First-principles data

Yb<sub>2</sub>O<sub>2</sub>Se (space group P-3m1, no. 164) / HSE06 hybrid DFT / median of the energy distribution of optical transitions: 8.416 eV